Compound & Case & Method & Remark & ZPE(TS) − ZPE(initial state), H isotope [eV] & Zero-point energy of the transition state minus that of the reactant state, with deuterium [eV] & ZPE correction to the reverse activation energy (H) [eV] & ΔE$_{ZPE}$,rev (D) [eV] & ΔE$_{ZPE}$ (reaction, H) [eV] & ZPE correction to ΔE$_{rxn}$ with D in place of H [eV] \\
\hline
Si(110) surface covered with SiO$_2$ & Si dangling bond (backed by three Si, a centre of the Pb family) near the interface, 0.9 Å into the Si from interface 1, total charge 0, reaction: Si• + HF → Si-F + H & DFT-r2SCAN & one path at one site in one model; the released atom ends up bonded, not free; only H's modes are counted; not checked against measurements & -0.236 & -0.167 & -0.091 & -0.065 & -0.145 & -0.102 \\